[r²SCAN] Y2CuPdO6 in P21/c: magnetisation = 0.10 T
[r²SCAN] K3AmF8 in I4/mmm: magnetisation = 0.23 T
[r2SCAN+U+rVV10] CsCu2NiBr8 in C2/m: magnetisation = 0.027 T, spin polarisation at Fermi level = -55 %
[r²SCAN] Sc8Ga2Sn in C2/m: magnetisation = 0.17 T, spin polarisation at Fermi level = 17 %
[r²SCAN] Li3Pa3VSe8 in R-3m: magnetisation = 0.22 T, spin polarisation at Fermi level = 100 %
[r²SCAN] C1b MnAuSb: magnetisation = 0.69 T, spin polarisation at Fermi level = 11 %
[r2SCAN+rVV10] Mn2Te3 in C2/m: magnetisation = 0.71 T, spin polarisation at Fermi level = 96 %
[r²SCAN] NiPt3 in Cmmm: magnetisation = 0.33 T, spin polarisation at Fermi level = -16 %
[r²SCAN] Hf3ZrMn8 in R3m: magnetisation = 0.034 T, spin polarisation at Fermi level = 10 %
[r²SCAN] Mn3Fe2RhAs3 in Amm2: magnetisation = 1.35 T, spin polarisation at Fermi level = 11 %
[r²SCAN] Ba4ZnN in I41/a: magnetisation = 0.046 T, spin polarisation at Fermi level = 22 %
[r²SCAN] LaNi4Ir in Cmmm: magnetisation = 0.22 T, spin polarisation at Fermi level = -23 %